{"compound": "Ga_i in a-SiCN:H ([H] = 21 at.%)", "system": "EF = Eg/2 above the VBM", "method": "PBEsol on r2SCAN geometries", "remark": "not checked against measurements; the glass is a bond-switching model; no lower charge was tried; the guest binds to a flaw of the glass in some cells", "preferred charge state [e]": 0.00}
{"compound": "amorphous TiO₂ with 4.1 OH/nm²", "system": "reaction Mo(NtBu)2(NMe2)2 → Mo(NtBu)2(NMe2)* + NMe2* (Mo(NtBu)2(NMe2)2 = bis(tert-butylimido)bis(dimethylamido)molybdenum), 1.46 nm² of surface per supercell", "method": "r2SCAN+rVV10", "remark": "one patch of a glass that a learned potential made", "length of the Mo-O bond created by the reaction, measured in the product [angstrom]": 2.28, "length of the N-Ti bond created by the reaction, measured in the product [angstrom]": 1.93}